At the r²SCAN+D3(BJ) level, the neutral bismuth vacancy (site 2 of 4) in trigonal Bi₄Sb₂SeTe₈ (space group P3m1) (45-site supercell, all Δμ = 0 relative to the elemental phases) shows a defect formation energy of 2.47 eV.
At the HSE06 level, a neutral P interstitial in In2BPAs2 (space group Imm2) (30-atom cell, from the pure elements) (remark: doubtful: it includes the strain energy of another functional's geometry) shows a defect formation energy of -1.05 eV.
According to MACE-MPA-0 (machine-learned potential), the neutral sulfur vacancy (site 2 of 2) in tetragonal KNaLi₂S₂ (space group P4mm) (24-site supercell, all Δμ = 0 relative to the elemental phases) has a defect formation energy of 4.38 eV.
At the PET-OMat-S (machine-learned potential) level, a neutral P-on-In antisite in InGa2P3 (space group P2) (24-atom cell, from the pure elements) shows a defect formation energy of 2.05 eV.